Simulation summary

Experiment gives KF (Fm-3m) a band gap of 10.7 eV (rocksalt).
Task: estimate the GW (G₀W₀@PBE) result for rock-salt KF.
Answer: calculated Eg^dir 9.849 eV

Task: estimate the DFT (PBEsol) result for orthorhombic AgAlO₂ (+1% uniaxial strain along [010]).
Answer: median optical transition energy 6.954 eV, elastic strain energy 0.363 meV atom⁻¹ and σ (uniaxial, tension positive) 0.964 GPa